First-principles data

crystal, symmetry, system, theory, remark, E_surf [J/m²]
Hf1 Sc2 Zn6(10-10) surface, P6/mmm, 12.9 Å thick film, HISS, doubtful: it includes the strain energy of another functional's geometry, 1.63
CoCrP2, Pmc21, "(010) surface, 11.5 Å film", DFT-PBEsol, -, 2.58
Y6ZnSe5, C2/m, "(010) surface, 18.2 Å film", r2SCAN+SOC, doubtful: it includes the strain energy of another functional's geometry, 0.92
Co2 Ni7 Pt2(100) surface, C2/m, 11.4 Å thick film, DFT-r2SCAN, -, 2.47